Q: What does r2SCAN give for HfRu6Ga5 (Cmmm)?
A: The states at the Fermi level per eV per atom of its element (Hf 5d) is 0.20, the states at the Fermi level per eV per atom of its element (Ru 4d) is 1.32, the states at the Fermi level per eV per atom of its element (Ga 4s) is 0.021 and the states at the Fermi level per eV per atom of its element (Ga 4p) is 0.15.

Q: What does r2SCAN give for Ga2Ti5Sb (#140)?
A: The states at the Fermi level per eV per atom of its element (Ti 3d) is 1.10, the states at the Fermi level per eV per atom of its element (Ga 4s) is 0.009, the states at the Fermi level per eV per atom of its element (Ga 4p) is 0.18, the states at the Fermi level per eV per atom of its element (Sb 5s) is 0.004 and the states at the Fermi level per eV per atom of its element (Sb 5p) is 0.059.

Task: estimate the r2SCAN result for SnAu6AgBa2 (#12).
Answer: states at the Fermi level per eV per atom of its element (Ba 5d) 0.45, states at the Fermi level per eV per atom of its element (Ag 4d) 0.049, states at the Fermi level per eV per atom of its element (Au 5d) 0.069, states at the Fermi level per eV per atom of its element (Sn 5s) 0.078 and states at the Fermi level per eV per atom of its element (Sn 5p) 0.46

Task: estimate the r2SCAN result for AlIrCoCr (#216).
Answer: states at the Fermi level per eV per atom of its element (Cr 3d) 0.72, states at the Fermi level per eV per atom of its element (Co 3d) 0.12, states at the Fermi level per eV per atom of its element (Ir 5d) 0.33 and states at the Fermi level per eV per atom of its element (Al 3p) 0.093

Task: estimate the r2SCAN result for Hf2CuSi (P21/m).
Answer: states at the Fermi level per eV per atom of its element (Hf 5d) 1.09, states at the Fermi level per eV per atom of its element (Cu 3d) 0.21 and states at the Fermi level per eV per atom of its element (Si 3p) 0.19

Q: What does r2SCAN give for TiVCo (Cmcm)?
A: The states at the Fermi level per eV per atom of its element (Ti 3d) is 0.72, the states at the Fermi level per eV per atom of its element (V 3d) is 0.77 and the states at the Fermi level per eV per atom of its element (Co 3d) is 0.27.

Task: estimate the r2SCAN result for CoMnYP2 (#119).
Answer: states at the Fermi level per eV per atom of its element (Y 4d) 0.32, states at the Fermi level per eV per atom of its element (Mn 3d) 0.71, states at the Fermi level per eV per atom of its element (Co 3d) 0.37 and states at the Fermi level per eV per atom of its element (P 3p) 0.087

Q: What does r2SCAN give for Hf2V4Cu3C3 (C2/c)?
A: The states at the Fermi level per eV per atom of its element (Hf 5d) is 0.68, the states at the Fermi level per eV per atom of its element (V 3d) is 1.18, the states at the Fermi level per eV per atom of its element (Cu 3d) is 0.21 and the states at the Fermi level per eV per atom of its element (C 2p) is 0.090.

Q: What does r2SCAN give for Pt4Ir2W (#12)?
A: The states at the Fermi level per eV per atom of its element (W 5d) is 0.55, the states at the Fermi level per eV per atom of its element (Ir 5d) is 0.80 and the states at the Fermi level per eV per atom of its element (Pt 5d) is 0.67.

Task: estimate the r2SCAN+U result for CuMn3O8 (R-3m).
Answer: states at the Fermi level per eV per atom of its element (Cu 3d) 0.067, states at the Fermi level per eV per atom of its element (Mn 3d) 0.005 and states at the Fermi level per eV per atom of its element (O 2p) 0.036

Task: estimate the r2SCAN+rVV10 result for BiInBa2P (#11).
Answer: states at the Fermi level per eV per atom of its element (Ba 5d) 0.48, states at the Fermi level per eV per atom of its element (In 5s) 0.16, states at the Fermi level per eV per atom of its element (In 5p) 0.57, states at the Fermi level per eV per atom of its element (Bi 6s) 0.038, states at the Fermi level per eV per atom of its element (Bi 6p) 0.40 and states at the Fermi level per eV per atom of its element (P 3p) 0.25

Q: What does r2SCAN give for PdRhLaAs2 (#129)?
A: The states at the Fermi level per eV per atom of its element (La 5d) is 0.30, the states at the Fermi level per eV per atom of its element (La 4f) is 0.093, the states at the Fermi level per eV per atom of its element (Rh 4d) is 0.41, the states at the Fermi level per eV per atom of its element (Pd 4d) is 0.33, the states at the Fermi level per eV per atom of its element (As 4s) is 0.045 and the states at the Fermi level per eV per atom of its element (As 4p) is 0.32.